| Crystal | Symmetry | Functional | Largest local moment [μ_B] | Volume magnetization μ$_{0M}$ [T] | Energy change from FM to the most stable non-FM ordering [meV per magnetic atom] |
|---|---|---|---|---|---|
| orthorhombic Tl$_{3}$MoCl$_{5}$ | Cmme, No. 67 | r2SCAN+U+rVV10 | 2.62 | 0.00 | -266.3 |
| monoclinic TiV$_{2}$Cl$_{6}$ | C2/c, No. 15 | r2SCAN+rVV10 | 2.38 | 0.00 | -81 |